Simulation summary

Q: What does HSE06 hybrid DFT give for Ag_i diffusion in rutile GeO2 (path: the lowest for long-range travel along one line, charge +2) (remark: the supercell may bias an open shell's anisotropy; not checked against measurements)?
A: The slope of the migration barrier with tensile biaxial strain in the (001) plane is -15 meV/% and the slope of the migration barrier with tensile strain under uniaxial stress along [100] is -4 meV/%.

Task: estimate the DFT (PBEsol) result for Pd_i diffusion in cubic Y2O3 (path: the lowest for long-range travel, charge +2) (remark: a change of spin could lower the barrier; the supercell may bias an open shell's anisotropy; not checked against measurements).
Answer: slope of the migration barrier with tensile biaxial strain in the (001) plane (minimum over orientations) -73 meV/%, slope of the migration barrier with tensile biaxial strain in the (001) plane (maximum over orientations) 21 meV/%, slope of the migration barrier with tensile strain under uniaxial stress along [110] (minimum over orientations) -77 meV/% and slope of the migration barrier with tensile strain under uniaxial stress along [110] (maximum over orientations) 55 meV/%

Q: What does HSE06 hybrid DFT give for Mo_i diffusion in tetragonal ZrSiO4 [I4_1/amd, no. 141] (path: the lowest for long-range travel along one line, charge +2) (remark: the supercell may bias an open shell's anisotropy; not checked against measurements)?
A: The slope of the migration barrier with tensile biaxial strain in the (001) plane is -143 meV/%, the slope of the migration barrier with tensile strain under uniaxial stress along [100] (minimum over orientations) is -79 meV/% and the slope of the migration barrier with tensile strain under uniaxial stress along [100] (maximum over orientations) is -58 meV/%.